Compound  Symmetry  System  Theory  Remark  Result
gas-phase reaction MoOF4 + Si(OH)(CH3)(OSiH3)2 → Mo(OSi(CH3)(OSiH3)2)(OH)F4  -  second reactant: a molecular model of a silanol beside a methyl; surface modeled: a low-k organosilicate  ωB97X-D3(BJ)  -  ΔS_rxn at 298 K and 1 bar -193.2 J/(mol K); ΔZPE_rxn 5.9 kJ mol⁻¹
SiMe3(OH) adsorbed on bare CoSi2(111), ending in a Si-Co-Si trilayer  -  coverage 0.91 per nm², intact  r²SCAN+rVV10  -  adsorbate charge state from Bader charge analysis (net charge, electron gain negative) -0.07 e; ΔWF on adsorption -1.39 eV
gaseous FeI2⁺  -  sextet, cation of: iron diiodide  B2GP-PLYP-D3(BJ)//ωB97X-D3(BJ)  the quartet is spin-contaminated, so the true gap may differ much; a ground state's spin is unsure  electronic spin-state splitting E_quartet − E_sextet 0.44 eV
gaseous TaMeCl3  -  name: trichloro(methyl)tantalum  ωB97X-D3(BJ)  -  net Hirshfeld charge on the Ta atom 0.57 e; Hirshfeld charge of the methyl ligand -0.12 e; Hirshfeld charge per Cl atom -0.14 e; spin population (Hirshfeld) of the tantalum atom 0.80; Hirshfeld spin population ρs(CH₃) 0.04; Hirshfeld spin on each Cl 0.04
oxidative attack of Br2 on the Ga–P bond of the Ga(OH)2(H2O)–PH2 cluster model of GaP in water  -  3 extra explicit H2O, [etchant] = 1 M, multistep oxidation pathway  r²SCAN-D4/SMD//B3LYP-D4  this method missed its lab check; no saddle was found, so a constrained structure stands in for it; in ωB97M-V/SMD it lies below a neighboring minimum, so is no barrier from that side; includes the metal's uptake of water; the metal may hold too few waters  Gibbs energy of the first transition state relative to the separated reactants (P-Br forms and Br-Br breaks, 25 °C) -0.8 kJ/mol
solid Ni(C12H28NP2Se)2 (C12H28NP2Se has SMILES CC(C)P(N=P([Se-])(C(C)C)C(C)C)C(C)C)  -  molecular crystal, space group P21/c, 2 formula units per primitive cell  rev-vdW-DF2  -  ρ_calc 1.517 g/cm³; lattice parameter (unique axis) 19.570 Å
hydroxylated α-Al2O3(0001), with 15.3 bridging OH per nm²  -  band of the antisymmetric Mo-F stretch of F bonded to Mo (the lower in wavenumber of 2 such; 2 modes per cell) at the reacting site after the step O-MoF5* + H2O → O-MoF4(OH)* + HF (earlier: MoF6 binds at O-H and loses F as HF), 1.4 nm² cell  rev-vdW-DF2  the product may have lower forms  mean internuclear distance r of the bonds taking part in the stretch 1.906 Å
amorphous fluorinated silicon oxide (SiOF) with 7 at.% fluorine (simulation cell Si36F8O68)  -  reaction Si-O + HCl → Si-Cl + H-O of one molecule with one Si-O bond, at one 1.59 Å bond picked as typical, with the attacked Si bonded to 1 F and 3 O, and the leaving O to 2 Si at an angle of 153° to the bond, before the molecule comes  r²SCAN+rVV10  the glass is a bond-switching model  Bader charge on the attacked Si atom 3.28 e; Bader effective charge of the departing O atom -1.64 e
an O vacancy near the interface of Al2O3 on GaN(0001)  -  2.7 Å into the amorphous Al2O3 from interface 1, the Ga face, (0001), of GaN against Al2O3, at a site bonded to 3 Al, Fermi level at the VBM of GaN, against O2 molecules  HISS  one site in one model; includes a wider rearrangement of the stack; not converged with the cell's size; a lower structure may be missing; not checked against measurements  formation energy (q = +2) -1.23 eV
α-cristobalite SiO2(101) with single silanols (one OH per surface Si) at 4.9 per nm²  -  reaction O-H* + SiMe3Cl → O-SiMe2Cl* + CH4 (first ligand exchange), lateral cell area of 1.63 nm²  transition-state theory on rev-vdW-DF2//r²SCAN+rVV10  r2SCAN+rVV10 missed its lab check on barriers; a lower path may exist; other bonds change too  log10 k (s⁻¹) for barrier crossing from the adsorbed state, 300 °C -3.9; log10 k (s⁻¹) for barrier crossing from the adsorbed state, 400 °C -1.6
first transition state in the aqueous cleavage of the Ge-O bond of GeH(GeH3)2-OH (a cluster model of germanium) by H2O2 (keeping its O-O bond)  -  3 further explicit waters, etchant at 1 mol/L, associative path; at this point: Ge-O forms and 2 H transfers  B3LYP-D4/C-PCM  -  Ge-O bond distance (bond to the leaving group) 1.997 Å; magnitude of the imaginary frequency ν‡ 100 1/cm; interatomic distance r(Ge-O) for the developing bond 2.172 Å; attack angle relative to the bond to the leaving group 165 °
substitutional W on one Sc site 2.6 Å below the Sc-terminated ScSi(010) surface  -  axes c < a < b  r²SCAN+rVV10 on rescaled rev-vdW-DF2 geometries  the same calculation in rev-vdW-DF2 missed its lab check on pure metals; run without spin, though it may be magnetic; reference state: run without spin, though it may be magnetic  E_seg (vs. equivalent site 4.8 Å deep, negative when this site is preferred) 0.20 eV
bixbyite indium oxide  Ia-3  scandium replacing indium (Sc_In), In site with C2 symmetry, neutral charge state, defect concentration 1 × 10²⁰ cm⁻³  HSE06 (partly with r²SCAN force constants) + T-matrix and Boltzmann transport  the same calculation in r2SCAN missed its lab check  κ_lat(200 K) 20.9 W/m·K; κ_lat(400 K) 9.05 W/m·K; κ_lat(600 K) 6.09 W/m·K
amorphous HfO2 between Ru(0001) electrodes  -  O atom (bonded to 3 Hf at 2.01 to 2.14 Å; 5.0 Å into the amorphous HfO2 from the electrode's outer plane) in a stack  r²SCAN ΔSCF  atoms' shifts narrowly missed their lab check; one small model of the interface; the stack has a lower, rebuilt form; the oxide's binding energies are probably too high  O 1s XPS peak position in binding energy (EF = 0, calibrated to one measured peak) 530.35 eV
a single Mo adatom on Cu(111) with Ir in a quarter of its top layer  -  -  PBEsol  not checked against measurements; the adatom is metastable, as it's lower once it enters or rearranges the surface; it may sink or react before it hops; the added element's arrangement is assumed  adatom migration barrier for hopping in the most favorable direction 0.569 eV; E_exch, barrier for swapping with a top-layer atom 1.000 eV
bare Mo(110)  -  bis(ethylbenzene)molybdenum adsorbed on a full inhibitor layer of 3-hexyne (bound by hexyne → C6H9* + ½ H2; 3.3 per nm²), 1.54 nm² cell  r²SCAN+rVV10  -  nearest-neighbor distance from the molecule's Mo to inhibitor H 3.23 Å; height of the precursor's Mo relative to the undisturbed layer's topmost non-H atom 3.2 Å; net QTAIM (Bader) charge of the adsorbed species 0.14 e
hydroxylated (0001) slab of wurtzite ZnO (bridging OH: 5.6 nm⁻²)  -  C atom (in C2H6In; bonded to 3 H and In; one of 2 alike) of the adsorbed product of the step O-H* + InMe3 → O-InMe2* + CH4, surface coverage 0.92 nm⁻²  PBEsol ΔSCF on r²SCAN+rVV10 geometries  its lab check passed, but had no case like this; the slab has an unscreened polarization field; the slab's own field lowers the top's lines by roughly 0.2 eV against the substrate's; the product may have lower forms  EB(C 1s) (adsorbate-free surface E_vac = 0, calibrated to one experimental line) 287.18 eV
the reaction NH2* → NH* + H* on Si-terminated ZrSi2(021) (axes c < a < b)  -  -  r²SCAN+rVV10//rev-vdW-DF2  the same calculation in rev-vdW-DF2 missed its lab check  intrinsic activation energy of the surface step, from the adsorbed reactant 1.42 eV
acac* → CH3C(O)CC(CH3)O* + H* on the Ir(111) surface  -  acac: acetylacetonate  rev-vdW-DF2  not checked against measurements  reaction energy at infinite separation of the adsorbed species -0.39 eV
4H-SiC  P63mc  Al on C's site, in its lowest form at each charge  HSE06  the same atoms are lower as another defect; it may have changed its form; not checked against measurements  formation enthalpy change of the defect in charge state 0 with uniaxial loading along [100] to -1% strain, preferred orientation 93 meV
electron-impact ion-pair formation from gas-phase WBr3 giving WBr2⁺ and Br⁻  -  -  CCSD(T)//ωB97X-D3(BJ)  not checked against measurements  0 K thermochemical limit for the reaction 8.31 eV
1T-HfS2-monolayer-supported Ru5 cluster  -  most stable horizontal arrangement  r²SCAN+rVV10  -  shortest Ru-Ru bond length in the cluster 2.70 Å; shortest adsorbate–S(surface) distance 2.15 Å; sum of the Bader charges of the cluster atoms 0.35 e; μ_spin(cluster), Hirshfeld 0.0 Bohr magnetons; E_adh, frozen free-cluster reference (positive = bound) 13.95 eV
polar orthorhombic (Pca21) Hf0.5Zr0.5O2 with Mg on 3.12% of the cation sites and compensating vacancies on 1.56% of the O sites  -  zero stress, one Zr16Hf15MgO63 special quasirandom structure (SQS)  HSE06  not checked against measurements  direction-averaged optical permittivity 4.49
a shorted capacitor of polar (Pca21) Hf0.5Zr0.5O2 (111) between Ru(0001) electrodes  -  6 cation planes thick, ordered alloy, hcp Ru strained to fit the film, abrupt single-domain model, polarization counted from cubic fluorite  PBEsol on r²SCAN+rVV10 geometries  the same calculation in r2SCAN+rVV10 missed its lab check; includes any change in the interface's bonding  change in electron Schottky barrier height on polarization reversal (P away from minus toward the electrode) -0.19 eV